First-principles data

CuInP2S6-structured CuInP2S6 in the monolayer limit, εxx = εyy = +4%, uniform P → −P switching in a fixed cell by HSE06 on r2SCAN+rVV10 geometries (remark: not checked against measurements; not at this method's own saddle) -> switching barrier 270.42 meV per 10-atom cell
CuInP2S6-type monolayer of CuInP2Se6, uniform polarization reversal at fixed lattice by r2SCAN+rVV10 (remark: not checked against measurements) -> switching barrier 115.21 meV per 10-atom cell